Calculated properties

Ga3B4P7 in I-4m2, -2% biaxial strain in the (100) plane
functional: r2SCAN
remark: without LO-TO splitting
highest-frequency Γ mode without LO–TO splitting: 739 cm^-1

Sr$_{2}$SCl$_{2}$ in R-3m
functional: HSE06+D3
density: 3.053 g/cm³
nearest-neighbor distance averaged over all atoms: 2.910 Å
a: 4.332 Å
c-axis lattice parameter: 27.94 Å
average Cl-site bond length (3 nearest neighbors): 2.878 Å

Ti$_{3}$S$_{2}$Se$_{4}$ in P3m1
functional: rVV10
C33: 44.08 GPa
C44: 12.27 GPa
Poisson's ratio ν$_{H}$ in the Hill approximation: 0.245

intermetallic Ti$_{2}$Sn in I4/mmm
functional: N12
min. optical phonon freq. at Γ (imag. as negative): 197.9 cm^-1

K6Hg3O in C2/m
functional: LDA (VWN)
calculated electronic band gap: 0.0 eV

Ca2Mn4PbGe3 in Amm2
functional: r2SCAN
remark: doubtful; without LO-TO splitting
highest-frequency Γ mode without LO–TO splitting: 238 cm^-1

intermetallic Nb$_{2}$W$_{3}$Al in R-3m
functional: PBEsol
Poisson's ratio ν$_{H}$ in the Hill approximation: 0.309
polycrystalline longitudinal sound velocity: 5.361 km/s
transverse elastic wave velocity in the polycrystal: 2.819 km/s
elastic-constant Debye temperature T$_{D}$: 367.7 K

ordered Zn$_{0.75}$Hg$_{0.25}$S$_{0.75}$Te$_{0.25}$ in Pmm2
functional: PET-MAD-S 1.6 (machine-learned potential)
G$_{VRH}$: 24.33 GPa
aggregate Young's modulus Y (VRH): 64.66 GPa
Poisson's ratio ν$_{H}$ in the Hill approximation: 0.329
polycrystalline longitudinal sound velocity: 4.136 km/s
transverse elastic wave velocity in the polycrystal: 2.090 km/s
elastic-constant Debye temperature T$_{D}$: 244.9 K

orthorhombic ZrMo$_{2}$O$_{8}$, +1% [010] uniaxial strain
functional: r2SCAN
static ε$_{r}$: 12

ordered Hg$_{0.25}$Mg$_{0.75}$S$_{0.5}$Te$_{0.5}$ in P3m1
functional: r2SCAN+SOC
directional harmonic mean hole mass ⟨1/m$_{h}$*⟩⁻¹: 0.236 m_e

Hg$_{2}$MgSSe$_{2}$ in P3m1
functional: LDA
remark: doubtful: it includes the strain energy of another functional's geometry
ΔE$_{f}$: -0.6 eV atom⁻¹

Hg$_{3}$Se$_{2}$Te in P3m1
functional: r2SCAN
min. optical phonon freq. at Γ (imag. as negative): 14.15 cm^-1

Li5HBr3F in Cm
functional: r2SCAN
average distance from the Li site to the atoms in its nearest-neighbour shell: 2.480 Å

thallium copper indium chloride TlCu$_{2}$InCl$_{6}$ in R-3, at 2 GPa
functional: GW (G0W0@HSE06)
calculated direct gap E$_{g}$,dir: 3.784 eV

ordered SrAuGe$_{0.5}$Si$_{0.5}$ in P4mm
functional: PET-OMat-S (machine-learned potential)
average volume per atom: 25 Å3/atom

GaAl$_{3}$BP$_{5}$ in R3m, -2% (0001) biaxial strain
functional: PET-OMat-S+D3(BJ) (machine-learned potential)
average volume per atom: 18 Å3/atom